When a B dopant on a Sn site (B_Sn) in Sn3SiGe4 (space group P-43m) (site fraction 1/12) is calculated with r²SCAN, the energy of substitution is 1.14 eV.